| Crystal | Space group | Case | Functional | Remark | Result |
|---|---|---|---|---|---|
| GaNi2Ca | P6_3/mmc | neutral antisite Ni on the Ga sublattice, periodic cell with 32 atoms | PBEsol | - | density of states within about 0.4 eV of the Fermi level 0.672 states/eV per atom |
| SnIn2Ti5 | I4/mmm | neutral antisite In on the Ti sublattice (next to 4 Sn and 8 Ti), periodic cell with 40 atoms | HSE06 | - | density of states within about 0.4 eV of the Fermi level 0.616 states/eV per atom |
| NiYSi | I4_1md | - | HSE06 | - | density of states within about 0.4 eV of the Fermi level 0.501 states/eV per atom |
| Cr2ZrBa3O9 | P-3m1 | neutral interstitial Li, periodic cell with 30 atoms | BEEF-vdW | - | density of states within about 0.4 eV of the Fermi level 0.329 states/eV per atom; spin polarisation near the Fermi level 99.97 %; net spin moment of the cell 9 μB; largest spin moment on one atom 2.200 μB |
| AgNi8Y3 | Cm | - | r2SCAN+rVV10 | - | density of states within about 0.4 eV of the Fermi level 0.788 states/eV per atom |
| MoSi7C8 | I-4m2 | - | PBEsol | - | density of states within about 0.4 eV of the Fermi level 0.269 states/eV per atom; spin polarisation near the Fermi level -0.04 %; largest spin moment on one atom 0.073 μB |
| NbTaTi2C2 | P3m1 | neutral Nb interstitial, periodic cell with 48 atoms | HSEsol | - | density of states within about 0.4 eV of the Fermi level 0.462 states/eV per atom |
| BeAg2SnTe4 | I-42m | Hg substituting for Ag, 1 in 8 | PBEsol | doubtful: the average over energy may be far from the value at the Fermi level itself, and can even change the other way | density of states within about 0.4 eV of the Fermi level 0.257 states/eV per atom |
| Au2Ti | I4/mmm | - | N12 | - | density of states within about 0.4 eV of the Fermi level 0.832 states/eV per atom; largest spin moment on one atom 0.000 μB |
| Ni3Pt2Co2 | R3m | Ag atom occupying a Ni lattice site (site 2 of 3), dopant: Ag, 16.7% | r2SCAN+rVV10 | - | density of states within about 0.4 eV of the Fermi level 0.973 states/eV per atom; spin polarisation near the Fermi level -68.43 %; net spin moment of the cell 12.76 μB; largest spin moment on one atom 2.100 μB |
| CoFe2Ge | F-43m | - | LDA | - | density of states within about 0.4 eV of the Fermi level 0.796 states/eV per atom; spin polarisation near the Fermi level -12.97 %; largest spin moment on one atom 2.585 μB |
| Al4PtRhCo | C2/m | - | TM | - | density of states within about 0.4 eV of the Fermi level 0.357 states/eV per atom |
| Ga4CuPd3Y2 | P-4m2 | - | PBEsol | - | density of states within about 0.4 eV of the Fermi level 0.555 states/eV per atom |
| Au3Ba2Si | Pmm2 | - | MS-PBEl | - | density of states within about 0.4 eV of the Fermi level 0.537 states/eV per atom |
| Ba5As2 | C2/c | - | PBEsol | - | density of states within about 0.4 eV of the Fermi level 0.978 states/eV per atom; shear modulus (Hill average) 10.91 GPa; Young's modulus (Hill average) 27.70 GPa; Poisson's ratio (Hill average) 0.270 |
| GaIn5Ca2 | I4/mmm | - | HSE06 | - | density of states within about 0.4 eV of the Fermi level 0.433 states/eV per atom |
| Bi2SnIn2Ca | Pmc2_1 | - | r2SCAN | - | density of states within about 0.4 eV of the Fermi level 0.423 states/eV per atom |
| Al2Mg6Sr | P4/mmm | neutral missing Mg atom (site 1 of 3), periodic cell with 72 atoms | r2SCAN+rVV10 | - | density of states within about 0.4 eV of the Fermi level 0.418 states/eV per atom |
| Y3ScIr4 | P4/mmm | - | HSE12s | - | density of states within about 0.4 eV of the Fermi level 0.263 states/eV per atom |
| Ta3NbRu5Co | Cm | - | HSE06 | - | density of states within about 0.4 eV of the Fermi level 0.289 states/eV per atom |
| Cu7Si | Fm-3m | neutral missing Cu atom (next to 12 Cu), periodic cell with 32 atoms | MS1 | - | density of states within about 0.4 eV of the Fermi level 0.270 states/eV per atom |
| RhIrMoW | Pmmm | Au atom occupying a Rh lattice site, site fraction 1/8 | PBEsol | - | density of states within about 0.4 eV of the Fermi level 0.568 states/eV per atom |
| Pt2ScSi2 | P4/nmm | - | N12 | - | density of states within about 0.4 eV of the Fermi level 0.485 states/eV per atom |
| ZrScSr2O6 | C2/m | F atom occupying an O lattice site (3-fold site), site fraction 1/18 | HSE06 | - | density of states within about 0.4 eV of the Fermi level 0.547 states/eV per atom |
| D022 niobium trialuminide | - | Co atom occupying a Nb lattice site, site fraction 1/9 | PBEsol | - | density of states within about 0.4 eV of the Fermi level 0.240 states/eV per atom |
| AgPd3Au2Sn8 | Pm | - | PBEsol | - | density of states within about 0.4 eV of the Fermi level 0.367 states/eV per atom; energy of mixing from Pd2AuSn4 and Ag2AuSn4 in the R-3m structure 4.256 meV/atom |
| AlWNbC | P-3m1 | neutral antisite Al on the Nb sublattice, periodic cell with 32 atoms | r2SCAN+rVV10 | - | density of states within about 0.4 eV of the Fermi level 0.376 states/eV per atom |
| Ni3Fe | Cm | neutral Ni vacancy (site 2 of 4), 32-atom cell | r2SCAN | - | density of states within about 0.4 eV of the Fermi level 0.849 states/eV per atom; spin polarisation near the Fermi level -67.10 %; net spin moment of the cell 39.97 μB; largest spin moment on one atom 3.111 μB |
| D022 vanadium trialuminide | - | W atom occupying an Al lattice site (site 2 of 2), dopant: W, 16.7% | WC | - | density of states within about 0.4 eV of the Fermi level 0.684 states/eV per atom |
| MoTa3S7Se | R3m | - | r2SCAN+D3(BJ) | - | density of states within about 0.4 eV of the Fermi level 0.487 states/eV per atom |
| AgSc2Si2 | P4/mbm | neutral antisite Sc on the Ag sublattice, periodic cell with 30 atoms | r2SCAN | - | density of states within about 0.4 eV of the Fermi level 0.457 states/eV per atom |
| SnTi4MgC2 | P-6m2 | - | LAK | - | density of states within about 0.4 eV of the Fermi level 0.484 states/eV per atom |